Calculated properties

## PdPtBr4 in R-3
r2SCAN+rVV10 results
formation energy: -0.3 eV/atom